PBE predicts that Lu₄Ag₂LiCuS₈ in Cm, #8 (remark: doubtful: it includes the strain energy of another functional's geometry) has a mixing energy relative to Lu₂AgCuS₄ and Lu₂AgLiS₄ in the Pm structure of 3.174 meV atom⁻¹.